{"formula": "SiO₂-covered Si(001) (model #3)", "case": "Si atom (bonded to 1 H at 1.46 Å and 3 O at 1.63 to 1.65 Å; bonded to the added H; 1.9 Å into the amorphous SiO2 from the interface) at a regular Si-Si bond with added H (charge -1; 0.5 Å into the Si from the interface) in a stack", "xc": "HSE06 ΔSCF", "remark": "atoms' shifts narrowly missed their lab check; one small model of the interface; the passivant doesn't stay bonded at the defect; the named bond stays whole, and another breaks; the frozen core made Si's shifts 12% too large in test molecules; includes this model's interface dipole", "core-level Si 2p binding-energy shift (relative to the mean line inside the Si without the defect) [eV]": 2.58}